compound; system; method; remark; segregation energy at the most favorable segregation site, referenced to the lowest-energy bulk Cu site (negative means segregation is favorable) [eV]
N at the Σ5(001) twist GB in fcc Cu; with 1.56 solute atoms per square nanometre; RPBE; the same calculation in r2SCAN missed its lab check; -0.47